PBE0@PBE gives trigonal ordered SbCl1.5I1.5 in #157 a theoretical band-gap energy of 3.59 eV.
MACE-MPA-0 (machine-learned potential) predicts that HfTiSi4 in F222 has a lowest optical-branch frequency at the BZ center (negative for an imaginary mode) of 137.5 cm^-1.
GGA-PBE gives the neutral Mg vacancy (V_Mg) (site 2 of 6) in trigonal MgAg in #156 (supercell of 48 atoms) (remark: doubtful) a D(E) averaged from about 0.4 eV below to about 0.4 eV above EF of 0.290 states/eV per atom.
EAM (force field) predicts that Au6Cu in R-3m has a lowest optical-branch frequency at the BZ center (negative for an imaginary mode) of 19.90 cm^-1.
GGA-PBEsol predicts that monoclinic ordered TiSi0.5Ge1.5 in #5 has a shortest interatomic distance d_min of 2.587 Å.
GGA-PBE gives In substituting for Si (next to 1 Co and 3 Ni) in Co2NiSi6 in P-3m1 (4.17% In) a unit-cell parameter a of 3.829 Å, a unit cell dimension c of 9.373 Å, an average of the 4 shortest interatomic distances from the doping site of 2.485 Å and a per-atom volume change ΔV/V0 of 2.296 %.
GGA-PBEsol gives the (010) surface of FeB-type YNi in Pnma (6.1 Å film) a D(E) averaged from about 0.2 eV below to about 0.2 eV above EF of 0.657 states/eV per atom.
r²SCAN gives orthorhombic TiAl2(100) in #65 (thickness t = 5.9 Å) a work function Φ of 4.23 eV.
GGA-PBEsol gives Mg2SSe in P3m1 a theoretical band-gap energy of 2.62 eV.
GGA-PBEsol predicts that HfNbGe2O8 in P422 has a D(E) averaged from about 0.4 eV below to about 0.4 eV above EF of 0.198 states/eV per atom.
GGA-PBEsol predicts that Hg substituting for Ga (4-fold site) in GaVC2 in P3m1 (1 in 8) (remark: doubtful) has a substitution energy E_sub of 1.70 eV.
GGA-PBEsol gives orthorhombic HfPdSi(010) in #62 (thickness t = 3.8 Å) a specific surface energy of 2.21 J m-2.
GGA-PBE predicts that the neutral Ta vacancy (V_Ta) in monoclinic HfTa2Mo2C5 in #12 (30-atom supercell, referenced to the pure elements) has an energy of formation of 4.46 eV.
LAK predicts that monoclinic Ge3Si5C5Sn3 in #6 has a D(E) averaged from about 0.4 eV below to about 0.4 eV above EF of 0.098 states/eV per atom.
PET-OMat-S (machine-learned potential) predicts that Mo5As4 in I4/m has a mean atomic volume of 17.2 Å³ per atom.
vdW-DF-cx gives tetragonal ZrSnS4 in #119 a theoretical band-gap energy of 0.93 eV.
PET-MAD-S 1.6 (machine-learned potential) predicts that triclinic Ga4B2Sb3P3 in #1 has a mean atomic volume of 20.3 Å³ per atom.
HSE06@PBE predicts that rhombohedral AlGaO3(0001) in #148 (thickness t = 17.7 Å) has a VBM depth below vacuum of 7.94 eV.
GGA-PBEsol predicts that Heusler MnCo2Sb in #225 has a ⟨vF⟩ of 3.526 10⁵ m/s and a maximum local spin moment of 3.410 μ_B.
GGA-PBEsol predicts that the (111) surface of L12 NbCo3 in Pm-3m (8.3 Å film) has a specific surface energy of 2.99 J m-2.
In the lab, bulk InSe (rhombohedral, R3m) shows a smallest direct gap of 1.35 eV. HSE06@PBE predicts that a 2D slab of monoclinic indium monoselenide (4-layer) has a theoretical direct band gap of 1.856 eV.
GGA-PBEsol predicts that trigonal InGa3As2Sb2 in #156 (remark: doubtful: it includes the strain energy of another functional's geometry) has an energy of mixing ΔE_mix (reference states: Ga2AsSb and In2AsSb, both in space group P3m1) of 35.49 meV/atom.
GGA-PBE predicts that tetragonal Ti2Ag in #139 has a mean atomic volume of 17.4 Å³ per atom.
PBEsol+D3(BJ) predicts that the neutral P vacancy (V_P) in CuPt-ordered GaP0.5As0.5 in #160 (28-atom supercell, referenced to the pure elements) has an energy of formation of 3.44 eV.
WC gives a neutral Li self-interstitial (Li_i) in layered lithium cobalt oxide in #166 (supercell of 28 atoms) (remark: doubtful: the moment doesn't fit the electron count, so bands are partly filled on this k-mesh) a net spin magnetization integrated over the cell of 0.826 μ_B and a maximum local spin moment of 0.142 μ_B.
PBEsol+D3(BJ) predicts that monoclinic AlInGa4As6 in #8 has a hole effective mass mh* harmonically averaged over directions of 0.088 m0.
r²SCAN+SOC predicts that neutral interstitial N (N_i) in monoclinic Mo3Ag in #10 (Mo-rich case, periodic cell with 24 atoms) (remark: doubtful: it includes the strain energy of another functional's geometry) has an energy of formation of -0.70 eV.
MS2 gives a neutral Sn-on-Ge antisite defect (Sn_Ge) (next to 1 Si and 3 Sn) in monoclinic ordered Sn0.1875Ge0.125Si0.6875 in #8 (48-atom supercell, referenced to the pure elements) (remark: doubtful: it includes the strain energy of another functional's geometry) an energy of formation of 0.58 eV.
PBE+D3(BJ) predicts that a sheet of WSeTe in P-3m1 (3 layers) has a ⟨dNN⟩ of 2.602 Å, a thickness excluding van der Waals radii of 16.79 Å and a mean layer spacing of 6.637 Å.
WC predicts that a slab model of the (11-20) surface of zirconium (approximately 8 Å thick, with Hf on the outermost Zr sites) has a theoretical band-gap energy of 0.00 eV.
GGA-PBEsol predicts that the neutral Si vacancy (V_Si) (site 1 of 12) in monoclinic GeSi6 in #8 (supercell of 42 atoms) (remark: doubtful: it relaxed to a cell whose proportions differ from the given one's by over 8%) has a net spin magnetization integrated over the cell of 0.010 μ_B and a maximum local spin moment of 0.000 μ_B.
GGA-PBE gives a neutral Sc-on-Ga antisite defect (Sc_Ga) in rhombohedral ordered Sc0.5Ga0.5N in #166 (supercell of 28 atoms) a theoretical width of the largest electronic gap close to EF of 1.194 eV and a theoretical HOMO-LUMO energy gap ΔEHL of 1.194 eV.